crystal & symmetry & theory & remark & ΔH$_{mix}$ relative to TeSe$_{2}$ (R$\bar{3}$m) and PoSe$_{2}$ (R$\bar{3}$m) [meV atom⁻¹] \\
\hline
PoTe$_{3}$Se$_{8}$ & P2/m, monoclinic & HSE06+D3(BJ) & doubtful: it includes the strain energy of another functional's geometry & 2.645 \\